LDA run on (110)-oriented Mg₂NiCu surface [Fm3̄m, no. 225], 8.7 Å film finished: computed band gap = 0.00 eV
r²SCAN+D3(BJ) run on Hf₄SnSe₉Te [Cm, no. 8], two-dimensional crystal, 1 layer finished: ionization potential = 5.59 eV
GGA-PBEsol run on SrRuGa [P4/nmm, no. 129] (remark: without LO-TO splitting) finished: top optical phonon = 248 cm⁻¹
GGA-PBEsol run on TaSn [P213], (001) surface, 8.1 Å film finished: computed band gap = 0.00 eV